Calculated properties

intermetallic NbPtGa [F-43m] | DFT-PBEsol | Poisson's ratio (Hill) 0.327 | polycrystalline P-wave velocity 5.037 km/s | S-wave velocity of the polycrystalline material 2.554 km/s | θ_D from elastic constants 325.7 K
intermetallic Ti3W5 [Im-3m] | DFT (LDA) | Poisson's ratio (Hill) 0.382 | polycrystalline P-wave velocity 4.759 km/s | S-wave velocity of the polycrystalline material 2.082 km/s | θ_D from elastic constants 283.2 K
LiBC4As4 [P-43m] | B3LYP | Poisson's ratio (Hill) 0.415 | polycrystalline P-wave velocity 2.566 km/s | S-wave velocity of the polycrystalline material 0.980 km/s | θ_D from elastic constants 104.3 K
intermetallic ZrIrBi [F-43m] | DFT-PBEsol | Poisson's ratio (Hill) 0.318 | polycrystalline P-wave velocity 4.302 km/s | S-wave velocity of the polycrystalline material 2.224 km/s | θ_D from elastic constants 265.0 K
TaMn4Os [F-43m] | DFT-PBEsol | Poisson's ratio (Hill) 0.297 | polycrystalline P-wave velocity 6.169 km/s | S-wave velocity of the polycrystalline material 3.316 km/s | θ_D from elastic constants 481.3 K
niobium ruthenium arsenide NbRuAs [F-43m] | DFT-PBEsol | Poisson's ratio (Hill) 0.342 | polycrystalline P-wave velocity 5.857 km/s | S-wave velocity of the polycrystalline material 2.868 km/s | θ_D from elastic constants 371.9 K
tungsten zinc silicide W6ZnSi [Pm-3] | DFT-PBEsol | Poisson's ratio (Hill) 0.277 | polycrystalline P-wave velocity 5.377 km/s | S-wave velocity of the polycrystalline material 2.988 km/s | θ_D from elastic constants 403.3 K
zinc yttrium nitride ZnY3N [Pm-3m] | HSEsol | Poisson's ratio (Hill) 0.192 | polycrystalline P-wave velocity 5.805 km/s | S-wave velocity of the polycrystalline material 3.583 km/s | θ_D from elastic constants 425.3 K
L12 ScAl3 | PET-OMAD-S (machine-learned potential) | Poisson's ratio (Hill) 0.200 | polycrystalline P-wave velocity 7.310 km/s | S-wave velocity of the polycrystalline material 4.476 km/s | θ_D from elastic constants 573.8 K; vs expt.: Poisson's ratio = 0.22 (L1_2, 298 K)
titanium platinum germanide TiPtGe [P63mc] | DFT-PBEsol | Poisson's ratio (Hill) 0.332 | polycrystalline P-wave velocity 4.618 km/s | S-wave velocity of the polycrystalline material 2.318 km/s | θ_D from elastic constants 308.2 K
Cu3AsSe4 [P-43m] | HSEsol | Poisson's ratio (Hill) 0.335 | polycrystalline P-wave velocity 4.366 km/s | S-wave velocity of the polycrystalline material 2.177 km/s | θ_D from elastic constants 264.5 K; vs expt.: Cu3AsSe4 (I-42m): longitudinal speed of sound = 3.5 km/s (298 K, ultrasound), transverse speed of sound = 2.1 km/s (298 K, ultrasound); Cu3AsSe4 (sphalerite, F-43m): Debye temperature = 169 K
scandium aluminum oxide Sc3AlO [Pm-3m] | DFT (LDA) | Poisson's ratio (Hill) 0.235 | polycrystalline P-wave velocity 7.687 km/s | S-wave velocity of the polycrystalline material 4.525 km/s | θ_D from elastic constants 595.3 K